Simulation summary

PET-OMat-S (machine-learned potential) predicts that neutral Re_Mo (site 1 of 2) in WMo2ReS8 (No. 25) (relative to the pure elements, supercell of 24 atoms) (remark: doubtful: it includes the strain energy of another functional's geometry) has a formation energy E_f of 1.9 eV.
DFT-PBEsol predicts that neutral V_Te in ordered CdSe0.5Te0.5 (No. 115) (biaxially strained by +2% in the (001) plane, supercell of 32 atoms, pure-element chemical potentials) has a formation energy E_f of 2.5 eV.
MACE-MPA-0 (machine-learned potential) predicts that a neutral O interstitial in ZrO2 (P42/nmc) (48-atom cell, O-rich) has a formation energy E_f of 0.8 eV.
PET-OMat-S (machine-learned potential) predicts that neutral Ge_Si (site 5 of 8) in GeSi8C3 (No. 156) (relative to the pure elements, supercell of 36 atoms) has a formation energy E_f of 0.4 eV.
DFT (LDA) gives neutral Se_Mo (next to 3 S and 3 Se) in ordered MoS1.5Se0.5 (No. 156) (relative to the pure elements, supercell of 24 atoms) (remark: doubtful: it includes the strain energy of another functional's geometry) a formation energy E_f of 5.8 eV.
DFT-PBE predicts that neutral Zr_Fe in ZrNbFe4 (No. 216) (relative to the pure elements, supercell of 24 atoms) has a formation energy E_f of 1.4 eV.
SevenNet-0 (machine-learned potential) predicts that neutral V_Nb (site 2 of 2) in Nb2WMoS8 (No. 25) (relative to the pure elements, supercell of 24 atoms) (remark: doubtful: it includes the strain energy of another functional's geometry) has a formation energy E_f of 4.6 eV.
DFT-PBEsol gives neutral Al_i in MgAl2S2Se2 (No. 109) (relative to the pure elements, supercell of 28 atoms) (remark: doubtful) a formation energy E_f of 2.6 eV.
MACE-MPA-0 (machine-learned potential) predicts that neutral V_Co in inverse Heusler Mn2CoSi (relative to the pure elements, supercell of 32 atoms) has a formation energy E_f of 1.4 eV.
DFT-PBE gives neutral Si_Sn (next to 1 Si and 3 Sn) in ordered Sn0.375Si0.625 (No. 1) (Si-rich limit, 32-atom supercell) (remark: doubtful: it includes the strain energy of another functional's geometry) a formation energy E_f of -0.1 eV.
DFT-r2SCAN gives a neutral Y vacancy in YB4 (P4/mbm) (40-atom cell, Y-rich) a formation energy E_f of 4.7 eV.
revTPSS gives neutral V_W in WMoCSi (No. 156) (relative to the pure elements, supercell of 36 atoms) (remark: doubtful: it includes the strain energy of another functional's geometry) a formation energy E_f of 3.5 eV.